{"formula": "Ba10N5Cl4F", "sg": "R-3m, #166", "xc": "r2SCAN+rVV10", "density-of-states mass of conduction electrons [m_e]": 1.5, "300 K effective density of conduction-band states NC [cm⁻³]": 4.6e+19, "CB1–CB2 separation [eV]": 0.09, "hole mass [m_e]": 3.8, "mdh* [m_e]": 5.6, "Nv at 300 K [cm⁻³]": 3.4e+20}
{"formula": "Sc5RhCu4", "sg": "P4/mmm, #123", "xc": "r2SCAN", "⟨V_Bader⟩(Sc) [Å^3]": 11.3, "⟨V_Bader⟩(Rh) [Å^3]": 24.3, "⟨V_Bader⟩(Cu) [Å^3]": 22.0}
{"formula": "rhombohedral praseodymium aluminate", "xc": "r2SCAN", "electron band mass [m_e]": 0.71}
{"formula": "ZrCu7Ga5", "sg": "Imm2, #44", "xc": "r2SCAN", "⟨V_Bader⟩(Zr) [Å^3]": 14.9, "⟨V_Bader⟩(Cu) [Å^3]": 12.6, "⟨V_Bader⟩(Ga) [Å^3]": 14.8}
{"formula": "TlHgAsS3", "sg": "Cmce, #64", "xc": "r2SCAN+rVV10", "⟨V_Bader⟩(Tl) [Å^3]": 28.6, "⟨V_Bader⟩(Hg) [Å^3]": 22.8, "⟨V_Bader⟩(As) [Å^3]": 20.5, "⟨V_Bader⟩(S) [Å^3]": 26.2}
{"formula": "Sc6RhO12", "sg": "R-3, #148", "xc": "r2SCAN", "magnetic moment [μ_B/atom]": 0.00}
{"formula": "SrNb2As2", "sg": "I4/mmm, #139", "xc": "r2SCAN", "bulk modulus [GPa]": 84}
{"formula": "LaPd2Au", "sg": "Pmma, #51", "xc": "r2SCAN", "remark": "metallic, and in good metals electrons carry most of the heat", "B/G": 3.12, "longitudinal sound velocity vL [km/s]": 3.67, "transverse sound velocity [km/s]": 1.74, "Debye-averaged speed of sound [km/s]": 1.96, "T_Debye [K]": 212, "theoretical minimum κL [W/mK]": 0.53}